## IrSn4, (100)-oriented slab, ≈13-Å-thick layer
hybrid DFT (HSE06) results
calculated band gap: 0.00 eV

## PtPd8Sn2, (001)-oriented slab, thickness: approx. 12 Å, indexing: ordered cell
hybrid DFT (HSE06) results
calculated band gap: 0.00 eV

## CsAgBiCl6 in C2, #5, (100)-oriented surface, thickness t = 3.6 Å
HSEsol results
calculated band gap: 0.00 eV

## ScZr4In in Cmmm, #65, (010)-oriented surface, thickness t = 21.2 Å
HISS results
calculated band gap: 0.00 eV